Computed values

| formula | space group | case | theory | remark | result |
|---|---|---|---|---|---|
| m-hafnium(IV) oxide | - | Pd_Hf defect, spin-polarized, total moment 1 μB at charge state -1 and 0 μB at charge state -2, not the lowest-energy structure but a metastable one at charge state -1 | r2SCAN meta-GGA | a lower electronic state was found; such values missed their lab check | Franck–Condon relaxation energy in charge state -1 after a vertical transition from charge state -2 0.90 eV; Huang–Rhys factor S for relaxation in charge state -1 from the geometry of charge state -2 44; accepting-mode phonon energy ħΩ for charge state -1, along the -1/-2 configuration coordinate 15 meV; Franck–Condon relaxation energy in charge state -2 after a vertical transition from charge state -1 1.67 eV; Huang–Rhys factor S for relaxation in charge state -2 from the geometry of charge state -1 69; accepting-mode phonon energy ħΩ for charge state -2, along the -1/-2 configuration coordinate 21 meV |
| α-quartz SiO2 | P3221 | As on O's site, net spin 1 μB at charge +2 and 0 μB at charge +1, in a metastable form at charge +1 | DD-r²SCAN | it has rearranged away from the named sites; a lower electronic state was found; a lower state was found; such values missed their lab check | Franck–Condon relaxation energy in charge state +2 after a vertical transition from charge state +1 1.04 eV; Huang–Rhys factor S for relaxation in charge state +2 from the geometry of charge state +1 23; accepting-mode phonon energy ħΩ for charge state +2, along the +2/+1 configuration coordinate 35 meV; Franck–Condon relaxation energy in charge state +1 after a vertical transition from charge state +2 1.05 eV; Huang–Rhys factor S for relaxation in charge state +1 from the geometry of charge state +2 24; accepting-mode phonon energy ħΩ for charge state +1, along the +2/+1 configuration coordinate 33 meV |